Computed values

Compound; Space group; System; Functional; Remark; Result
the first intermediate in the aqueous cleavage of the Si-N bond of Si(NH2)3-NHSiH3 (a cluster model of silicon nitride) by HF with H3PO4; -; "3 further explicit waters, etchant at 1 mol/L, its parts already together, associative path; at this point: adduct"; ωB97M-V/SMD//B3LYP-D4; -; "bond order (Wiberg) of the Si–N linkage to the departing fragment 0.82; q_IAO(central Si) 1.80 e; IAO charge on the leaving N -1.17 e; WBI(Si–F, new bond) 0.49"
m-HfO₂(001) surface hydroxylated with 7.6 bridge-bonded OH per nm²; -; "reaction O-H* + (O)2Hf(NMe2)2* → (O)3Hf(NMe2)* + HNMe2 (later ligand exchange; following O-H* + Hf(NMe2)4 → O-Hf(NMe2)3* + HNMe2 and then O-H* + O-Hf(NMe2)3* → (O)2Hf(NMe2)2* + HNMe2; the grafted Hf is bonded to three O of the surface), periodic surface cell, 1.06 nm²"; transition-state theory on r²SCAN+rVV10; "this method missed its lab check on barriers; may be largely strain"; "common logarithm of the reaction rate constant over the barrier (s⁻¹) at T = 100 °C 4.3; common logarithm of the reaction rate constant over the barrier (s⁻¹) at T = 200 °C 6.3; common logarithm of the reaction rate constant over the barrier (s⁻¹) at T = 300 °C 7.6; common logarithm of the reaction rate constant over the barrier (s⁻¹) at T = 400 °C 8.5"
MgO; -; platinum-on-magnesium substitution, most stable geometry for each charge state; HSE06; "the supercell may bias an open shell's anisotropy; not checked against measurements"; "ΔEf (q = 0) at a hydrostatic volume change ΔV/V0 = -1.5% 118 meV; ΔEf (q = 0) at a hydrostatic volume change ΔV/V0 = +1.5% -112 meV; strain-induced change in formation energy of the defect in charge state 0, most favourable orientation, (001) biaxial strain of -2% 234 meV; strain-induced change in formation energy of the defect in charge state 0, most favourable orientation, (001) biaxial strain of +2% -190 meV; strain-induced shift in formation energy for the lowest-energy defect orientation, uniaxial stress along [110], -1% strain, q = 0 49 meV; strain-induced shift in formation energy for the lowest-energy defect orientation, uniaxial stress along [110], +1% strain, q = 0 -50 meV"
clean Mo(110); -; one impact of a neutral 5 eV H atom, incidence: normal, aim offset: 0.1 Å from the highest Mo, impact parameters: 0.10 Å (Mo, top) and 1.47 Å (Mo, 2.1 Å below top), slab: 0 K, frame: max. force on projectile; r2SCAN; "not checked against measurements; one trajectory, not a mean; leaves out the loss to the electrons, which may be larger"; potential energy referenced to the undisturbed surface and a distant projectile 4.94 eV
TiN(001)/monoclinic HfO₂(010)/TiN(001) capacitor with excess oxygen (3.7 atoms/nm²); -; "O atom (bonded to 1 Si at 1.67 Å and 2 Hf at 2.11 to 2.28 Å; bonded to the added Si; 2.0 Å into the monoclinic HfO2(010) from the electrode's outer plane) at Si on Ti's site (0.4 Å outside the electrode's outer plane) in a stack"; PBEsol ΔSCF on r²SCAN geometries; "atoms' shifts narrowly missed their lab check; one small model of the interface; the oxide's binding energies are probably too high"; O 1s core-electron binding energy (CEBE) from the Fermi level, with one-line calibration to experiment 531.45 eV
NH₂/NH-terminated amorphous Si₃N₄ (4.3 NH₂/nm², 4.3 NH/nm²); -; "(cyclopentadienyl)trimethoxohafnium adsorbed on a full inhibitor layer of acetic acid (bound by AcOH + NH2* → C2H3O2* + NH3; 4.3 per nm²), 1.16 nm² surface unit cell, gas-phase pressure of 10 Pa"; transition-state theory on HSE06-D3(BJ)//r²SCAN+rVV10; "not checked against measurements; one patch of a glass that a learned potential made; the slab has a lower form; with estimated vibrations"; log10 of the equilibrium fractional coverage by the intact molecule at 250 °C, ignoring reactions -13.5
Si; -; complex formed by a substitutional gold dopant and a fluorine interstitial defect, charge +1, spin 1/2, about Cs symmetry, nucleus: Si with 3 Si at 2.34 Å and 1 Au at 2.46 Å, with the most spin; r²SCAN on HSE06 geometries; the isotropic part lacks core polarization; "²⁹Si Fermi contact term -103 MHz; anisotropic part b of the silicon-29 hyperfine interaction (where A∥ = a + 2b) -35.5 MHz"
a-In-Zn-O (cation ratio In:Zn = 1:3); -; "In atom (bonded to 5 O; 2.57 Å from the defect) at interstitial H (charge -1; as a hydroxyl; nearest metals Zn at 2.4 Å, Zn at 2.4 Å, In at 2.5 Å, In at 2.6 Å and Zn at 3.4 Å)"; LAK on r²SCAN geometries; "such values missed their lab check, which had only other elements; a learned potential made the glass; it may ionize in a larger cell; metals trap two of the electrons, and in HSE06 such forms are almost never as stable as charge +1"; ¹¹⁵In quadrupolar coupling constant C_Q 272 MHz
reaction NH₃* + O* → NH₂* + OH* on the Al/Ni-terminated NiAl(110) surface; -; -; rev-vdW-DF2; this method missed its lab check; activation energy relative to the separately adsorbed reactants 0.83 eV
InGaZnO4; P2/m; vacancy of In, with its cations ordered, in its lowest form at each charge; HSEsol; "a doubtful state; the supercell may bias an open shell's anisotropy; not checked against measurements"; "biaxial strain coefficient of the formation energy, (001) plane, tensile strain positive, charge state q = 0 62 meV/%; strain derivative of the defect formation energy under uniaxial tension along [100], charge state 0 21 meV/%"
the Σ49 (9-14)[11-2] symmetric tilt grain boundary in bcc Nb; -; -; RPBE; "not checked against measurements; a lower structure may exist; may depend on the cell's size"; separation energy 3.02 J/m2
antipolar Pbca-ZrO₂ with 6.25% of the host cations replaced by boron and 1.56% of the oxygen sites left vacant to compensate; -; fully relaxed Zr₃₀B₂O₆₃ supercell, one special quasi-random structure; r²SCAN+rVV10; -; unit-cell volume per cation site 33.62 Å^3
Ta in place of one Al atom 4.1 Å below the Al/Co-terminated CoAl(110) surface; -; -; rev-vdW-DF2; -; "vertical offset of Ta above the highest atoms of the clean substrate -4.08 Å; Ta displacement from the ideal lattice site 0.04 Å; shortest Ta–Co distance 2.46 Å; shortest Ta–Al distance 2.86 Å; Bader charge on Ta 0.92 e; largest atomic displacement in the host lattice 0.09 Å"
the reaction TaBr5* → TaBr4* + Br* on TaSi2(10-12); -; -; non-spin-polarized r²SCAN+rVV10//rev-vdW-DF2 in VASP; "the same calculation in rev-vdW-DF2 missed its lab check; these minima needn't be the lowest"; "forward barrier height from the neighboring reactant-side minimum to the saddle point 0.016 eV; reverse reaction barrier, Eb,rev, from the minimum reached by downhill relaxation from the TS to the product side 0.139 eV"
fragmentation of an isolated Fe(NO)₂ molecule into Fe(NO)⁻ and NO upon electron attachment; -; -; B2GP-PLYP-D3(BJ)//ωB97X-D3(BJ); not checked against measurements; 0 K thermochemical threshold energy 0.83 eV
gas-phase reaction CH3NCHC(CH2)OH → CH3NCHCCH + H2O; -; -; ωB97M-V//PBE0-D3(BJ); not checked against measurements; ΔH_298K of reaction 158.1 kJ/mol
sapphire (Al₂O₃); -; palladium-on-aluminum substitution, most stable geometry for each charge state; HSE06; not checked against measurements; Ω_rel at q = 0 7.3 Å^3
Cu in place of one Ru atom 4.2 Å below the Al/Ru-terminated RuAl(110) surface; -; -; BEEF-vdW on rescaled rev-vdW-DF2 geometries; the same calculation in rev-vdW-DF2 missed its lab check on pure metals; formation energy of substitutional Cu on the Ru site (referenced to the elemental solids) 0.38 eV
Br₂ bound to hydroxylated monoclinic ZrO₂(-111), areal density of bridging OH 4.5/nm²; -; molecular adsorption, coverage 0.75 nm⁻²; r²SCAN+rVV10; a bond of the surface opens; "net Bader charge of the adsorbate -0.16 e; vacuum level shift upon adsorption 0.43 eV"
CH₃CH₂CH₃(ads) → CH₃CH₂CH₂(ads) + H(ads) on the Ir(111) surface; -; -; harmonic transition-state theory on r²SCAN+rVV10//rev-vdW-DF2; the same calculation in rev-vdW-DF2 missed its lab check on barriers; "log10 k_fwd (s⁻¹) at 200 °C 7.5; log10 k_fwd (s⁻¹) at 300 °C 8.3; log10 k_fwd (s⁻¹) at 400 °C 8.9; log10 kb (s⁻¹ per site, unit coverages) at 300 °C 6.7; log10 of the reaction probability per gas-surface collision at 300 °C -2.3"
Ta(NH)Br(ads) → TaBr(ads) + NH(ads) on ε-TaN(10-11) (N termination); -; -; harmonic transition-state theory on optB88-vdW//rev-vdW-DF2; "the same calculation in rev-vdW-DF2 missed its lab check on barriers; the saddle has no imaginary mode on a rigid slab"; "log10 k_fwd (s⁻¹) at 200 °C 4.1; log10 k_fwd (s⁻¹) at 300 °C 5.6; log10 k_fwd (s⁻¹) at 400 °C 6.6; log10 kb (s⁻¹ per site, unit coverages) at 300 °C 7.9"
gaseous MgH(OMe)⁺; -; doublet, cation of: hydrido(methoxo)magnesium; ωB97X-D3(BJ); -; "Hirshfeld partial charge on magnesium 0.84 e; Hirshfeld partial charge on the terminal hydrogen bound to the central magnesium -0.17 e; total Hirshfeld charge of the OCH₃ ligand 0.33 e; net Hirshfeld spin population at the Mg site 0.02; Hirshfeld atomic spin population of the lone hydrogen atom on the central magnesium 0.00; Hirshfeld spin on the OMe ligand 0.98"
bare W(110); -; "dicarbonyl(methylcyclopentadienyl)(nitrosyl)molybdenum adsorbed on a full inhibitor layer of bis(dimethylamino)dimethylsilane (bound by SiMe2(NMe2)2 → SiC4H12N* + C2H6N*; 1.3 per nm²), less one molecule per cell,, 1.48 nm² cell"; transition-state theory on r²SCAN+rVV10; "not checked against measurements; with estimated vibrations"; "Arrhenius activation energy of molecular desorption at 250 °C 4.88 eV; log10(ν_des / s⁻¹) for desorption of the intact molecule at 250 °C 22.1; lg(k_des/s⁻¹), molecular desorption, T = 150 °C -36.0; lg(k_des/s⁻¹), molecular desorption, T = 250 °C -24.9; lg(k_des/s⁻¹), molecular desorption, T = 350 °C -17.4"
Ni adatom on Ta(110); -; -; r²SCAN+rVV10; this method missed its lab check on metal adatoms; Ead, free-atom reference (negative for exothermic adsorption) -4.977 eV